First-principles data

| compound | space group | case | functional | result |
|---|---|---|---|---|
| cubic GaAs | - | gallium–vacancy defect pair (GaAs–VAs), charge -1, atom: As with 4 Ga at 2.43 to 2.47 Å, 4.0 Å from the defect | r2SCAN meta-GGA | ground-state Bader charge of As -0.67 e; change in As Bader charge relative to the perfect crystal 0.00 e |
| CuAu-I ordered InGaAs2 | P-4m2 | Si on In's site next to Zn on Ga's site, In and Ga in alternate (001) planes (the real alloy is mostly random), charge 0 | r2SCAN meta-GGA | Bader charge of one As atom 4.3 Å from the defect center (lower value of the 2 types at that distance) -0.76 e; partial charge q from Bader analysis of one As atom 4.3 Å away from the defect center, the higher in signed value of 2 types there -0.70 e; Bader charge on a single Ga atom at 4.6 Å from the defect centre 0.68 e; Bader charge on a single In atom at 5.4 Å from the defect centre 0.70 e; average Bader charge of 2 Ga atoms 5.4 Å from the defect center 0.68 e |